Simulation summary

When Hf at the Σ7 (321)[-111] symmetric tilt grain boundary in bcc Mo (one solute atom per 0.93 nm²) is calculated with DFT (PBEsol) (remark: only its sign in r2SCAN was checked against measurements), the Rice-Wang change in the work of separation per solute atom (negative if embrittling) (solute at its most stable site on either fracture surface) is 0.05 eV. We ran DD-PBE0 on HSE06 geometries on substitutional Ni in C in Fd3̄m, cubic (charge 0, spin 1, about C3v symmetry, nucleus: Ni with 4 C at 1.76 to 1.77 Å, part of the defect and with the most spin) (remark: transition-metal guests' couplings missed their lab check; the orbital term is left out, and may be large) and found that its axial ⁶¹Ni hyperfine coupling b (A∥ = a + 2b) is 40.3 MHz.